DFT results

Compound  Symmetry  System  Functional  Result  expt.
kesterite Ag₂ZnSiS₄  -  -4.5% biaxial strain in the (001) plane  DFT-HSE06  calculated energy gap 2.90 eV  unstrained Ag2ZnSiS4 (Pc): optical gap = 3.28 eV
tetragonal XeF₂  I4/mmm, No. 139  -1.5% uniaxial strain along [001]  rVV10  atomic volume 20.5 Å^3/atom  -